DFT results

crystal  space group  method  mean atoms-in-molecules (AIM) basin volume for V [Å³]  mean atoms-in-molecules (AIM) basin volume for W [Å³]  mean atoms-in-molecules (AIM) basin volume for Mn [Å³]  mean atoms-in-molecules (AIM) basin volume for B [Å³]
VW2Mn5B2  P4/mbm  DFT-r2SCAN  9.5  14.4  10.5  8.2